First-principles data

Formula, Symmetry, System, Functional, Remark, Magnetic moment [Bohr magnetons per atom]
LaYTi2O6, Pm, on the lattice of LaYSc2O6, PBE, -, 0.20
Ca7NiIr2O12, R32, -, r²SCAN, -, 0.00
Mn2Ni4AuSi, R-3m, -, MS2, -, 1.15
CoS2O5, C2/c, -, r²SCAN, -, 0.00
SrPbRu2O6, I-42m, -, PBE, -, 0.36
O3-sodium chromite, R-3m, -1% uniaxial strain along [1-100], LDA, not the ground state, 0.75
MoReTe4, P-6m2, -, r²SCAN, -, 0.16
VPtSSe3, P3m1, -, LDA, -, 0.18